InCl₃, 2D sheet
functional: PET-MAD-S 1.6 (machine-learned potential)
lowest zone-centre optic mode frequency (negative when imaginary): 66.85 cm-1

KYSi₂O₆ (I-42m)
functional: AM05
remark: doubtful: it includes the strain energy of another functional's geometry
ΔHf: -2.7 eV atom⁻¹

BaVGe3O9 (P-6c2)
functional: PBE+U
length of lattice vector a: 6.880 Å
lattice parameter c: 10.22 Å

InSb (Pmmn)
functional: PBE
longest Sb bond length in the first coordination shell: 3.295 Å